First-principles data

## NiPd₂Rh₇ (space group #5)
r²SCAN results
V/N: 13.7 Å^3/atom